Simulation summary

compound; space group; system; method; electric quadrupole splitting at the gold nucleus [mm/s]; Vzz at the Au nucleus [×10²¹ V/m²]; (Vxx − Vyy)/Vzz at the Au site
Ag2AuGa; Pnma, No. 62; 197Au Mössbauer spectrum; r²SCAN; 2.19; 20.4; 0.26